Computed values

Compound, Symmetry, Functional, Remark, Magnetic moment [μB/atom]
orthorhombic ZrRhP, Pnma, DFT-PBEsol, -, 0.00
Li2PtSi3, P63/mmc, DFT-r2SCAN, -, 0.00
C15 LaOs2, -, DFT-r2SCAN, -, 0.00
orthorhombic PdTlPbBi, Cmc2_1, r2SCAN+rVV10, -, 0.00
tetragonal Pt3Ga2Ge5, I4/mmm, DFT-r2SCAN, -, 0.00
orthorhombic NGO, -, DFT-r2SCAN, 4f moments left out, 0.00
tetragonal Zr3GeO8, I-42m, DFT-r2SCAN, -, 0.00
orthorhombic copper zinc silicon sulfide (Cu2ZnSiS4), Pnma, r2SCAN+rVV10, -, 0.00
1T-Sc2CCl2, -, DFT-r2SCAN, -, 0.00
K2Al2Si3O10, Fdd2, DFT-r2SCAN, -, 0.00
CaGa2O4, Fd-3m, DFT-r2SCAN, -, 0.00
CsPbZrF7, Cmcm, DFT-r2SCAN, -, 0.00
tetragonal lithium selenate (Li2SeO4), I-42d, DFT-r2SCAN, -, 0.00
trigonal yttrium oxyselenide (Y2O2Se), P-3m1, DFT-HSE06, -, 0.00
ScNiGe, Pnma, DFT-r2SCAN, -, 0.00
monoclinic CsVTeO5, P2_1/c, DFT-r2SCAN, -, 0.00
Y2GeBr2, R-3m, r2SCAN+rVV10, -, 0.00
hexagonal Cu2Al, P-62m, DFT-r2SCAN, -, 0.00
tetragonal SrIr2Al2, P4/nmm, DFT-r2SCAN, -, 0.00
Zr3PbH5, P4/nmm, DFT-r2SCAN, -, 0.00
hexagonal SrErAl4, P6/mmm, DFT-r2SCAN, 4f moments left out, 0.00
pyrochlore Lu2Ti2O7, Fd-3m, DFT-r2SCAN, -, 0.00
tetragonal CoCuGe, P4/nmm, DFT-r2SCAN, -, 0.00
rhombohedral Ti2BBr2, R-3m, rev-vdW-DF2, -, 0.00